According to DFT (PBE), a (110) film of InAs (about 13 Å thick, with Sb for the outermost As) has an electron affinity of 4.26 eV.

According to HSE06@PBE, a two-dimensional (2D) nanosheet of Ga2TeSe (remark: doubtful) has an electron affinity of 3.72 eV.